DFT results

Calculations on Ga2AlInAs3Sb (Cm) with DFT (LDA) yield an E_mix (ref. Ga2Al2As3Sb and Ga2In2As3Sb, both Fmm2) of -0.830 meV/atom.